Compound	Theory	Remark	Density [g/cm³]	Young's modulus [GPa]	Mean coordination of the cations	Mean bond length [Å]	Formation energy [eV/atom]
amorphous Sn57Ga35In8 oxide	r2SCAN+rVV10	a learned potential made the glass	6.215	128	5.47	2.027	-1.83
amorphous Ta0.59Al0.18Zr0.18Ba0.05O2.155	r2SCAN+rVV10	a learned potential made the glass	6.605	99.3	5.71	2.039	-3.18